w-AlN, Pt_Al, charge -1, spin 1, about Cs symmetry, nucleus: N with 3 Al at 1.82 to 1.85 Å and 1 Pt at 2.17 Å, 2.17 Å from the atom with the most spin, mean of 2 alike; hybrid DFT (HSE06); nitrogen-14 hyperfine interaction tensor eigenvalue closest to zero 4.42 MHz; intermediate-magnitude principal value of the ¹⁴N hyperfine tensor 5.66 MHz; ¹⁴N HFC tensor principal value of greatest magnitude 16.5 MHz; core polarisation term of the ¹⁴N isotropic HFCC -4.10 MHz
monoclinic Ga2O3, nearest-neighbor Zr_Ga–v_Ga pair, on the Ga site with 4 O neighbours at a mean 1.84 Å and the Ga site with 4 O neighbours at a mean 1.84 Å, net spin 2 μB at charge +2 and 1 μB at charge +1; HISS (remark: the same atoms are lower as another defect; one charge is never the lowest (negative U); the pair isn't bound at some charges; one vibration describes it poorly; such values missed their lab check); Huang-Rhys parameter for charge state +2, from the relaxed geometry of charge state +1 75; effective vibrational quantum ħΩ at charge +2 along the generalized coordinate Q between charge states +2 and +1 20 meV; Huang-Rhys parameter for charge state +1, from the relaxed geometry of charge state +2 82; effective vibrational quantum ħΩ at charge +1 along the generalized coordinate Q between charge states +2 and +1 31 meV; spectral width of the emission at T = 0 K (e⁻ capture, initial q = +2) 0.53 eV
amorphous Al2O3 capacitor with TaN(001) electrodes and 4.8 excess O atoms per nm², N atom (bonded to 5 Ta at 2.07 to 2.34 Å; 2.3 Å from the defect's centre; 4.0 Å into the electrode from the electrode's other outer plane) at interstitial O (3.3 Å into the electrode from the electrode's outer plane) in a stack; PBEsol ΔSCF on r²SCAN geometries (remark: atoms' shifts narrowly missed their lab check; one small model of the interface; the stack has a lower, rebuilt form; includes a wider rearrangement of the stack); N 1s XPS peak position in binding energy (EF = 0, calibrated to one measured peak) 397.41 eV; N 1s core-level shift relative to the mean binding energy inside the defect-free electrode -1.01 eV; initial-state (IS) core-level shift ΔEIS of N 1s, with the mean binding energy inside the electrode of the defect-free system taken as zero -0.97 eV; contribution of final-state effects to the nitrogen 1s XPS shift from the mean peak position inside the electrode of the defect-free system -0.04 eV
otherwise H-passivated Si(110) surface, reaction C2H4(g) → C2H4* (addition to dangling bonds; one C atom bonds to each site) at two top atoms that face each other across a trough (bare Ge and bare Ge), 1.25 nm² cell; rev-vdW-DF2//r²SCAN+rVV10 (remark: not checked against measurements); adsorption energy prior to reaction, negative for binding -0.51 eV; reaction energy with the separated reactants as the zero of energy, to the product -2.12 eV